{"formula": "Rb5AgC2O6F2", "sg": "Pm", "xc": "DFT (r2SCAN)", "mean bond length between the Ag site and its 8 nearest neighbours [Å]": 2.801}
{"formula": "CaNa2SiSTe3", "sg": "Cm", "xc": "PET-OMat-S (machine-learned potential)", "G_VRH [GPa]": 6.08, "Young's modulus (Voigt–Reuss–Hill average) [GPa]": 16.63, "isotropic Poisson ratio (VRH)": 0.367, "aggregate compressional wave velocity V_P [km/s]": 2.772, "speed of sound (shear waves, polycrystal) [km/s]": 1.271, "elastic Debye temperature θ_D [K]": 138.5}
{"formula": "Pb4HgS3Se2", "sg": "I4mm", "xc": "DFT-PBEsol", "remark": "without LO-TO splitting", "maximum zone-center phonon frequency (no LO-TO splitting) [1/cm]": 195}
{"formula": "iridium diboride (IrB2)", "sg": "Pmmn", "xc": "AM05", "electronic density of states near the Fermi level (within about 0.2 eV) [states/eV per atom]": 0.272}
{"formula": "tantala (Ta2O5)", "sg": "Cmmm", "case": "external pressure of 6 GPa", "xc": "DFT-PBEsol", "G_VRH [GPa]": 65.92, "Young's modulus (Voigt–Reuss–Hill average) [GPa]": 182.1, "isotropic Poisson ratio (VRH)": 0.381, "aggregate compressional wave velocity V_P [km/s]": 6.646, "speed of sound (shear waves, polycrystal) [km/s]": 2.912, "experiment": "Ta2O5 (phase not stated): shear modulus = 58 GPa (effective C44 of textured sputtered film, surface acoustic waves), Young's modulus = 144 GPa (film, dual ion beam sputtered, after annealing), Poisson's ratio = 0.29 (film), longitudinal speed of sound = 4.8 km/s (textured sputtered film, surface acoustic waves), transverse speed of sound = 2.6 km/s (textured polycrystalline sputtered film)"}
{"formula": "TaAlCu4", "sg": "F-43m", "xc": "DFT (LDA)", "electronic density of states near the Fermi level (within about 0.2 eV) [states/eV per atom]": 0.866}
{"formula": "Pb3SnSe2Te2", "sg": "R3m", "xc": "GFN1-xTB (tight binding)", "V/N [Å^3/atom]": 26.8}
{"formula": "NaBeP", "sg": "P-6m2", "xc": "DFT (r2SCAN)", "length of lattice vector a [Å]": 3.664, "unit-cell parameter c [Å]": 4.457, "mass per unit volume [g/cm3]": 2.018, "average nearest-neighbour interatomic distance [Å]": 2.435}